[EAM (force field)] rhombohedral Fe3Cu4 (R3, rhombohedral): bulk modulus = 132 GPa
[HSE06 hybrid DFT] Co2ZrSi2 (I4/mmm): bulk modulus = 206 GPa